ωB97X-D3(BJ) run on gas-phase ligand exchange Cu(dmap)2 + SiH(CH3)3 → CuH(dmap) + Si(CH3)3(OCH(CH2N(CH3)2)(CH3)), dmap: 1-dimethylamino-2-propoxide finished: reacting Cu-O bond length in reactant 1 = 1.88 Å, Mayer bond order (MBO) of the reactive Cu–O bond in the first reactant = 1.17, atomic charge of Cu in the first reactant from Hirshfeld population analysis = 0.57 e, second reactant's reacting Si–H bond length = 1.49 Å, Mayer bond order of the reacting Si-H bond in the second reactant = 0.94, Si Hirshfeld charge (reactant 2) = 0.36 e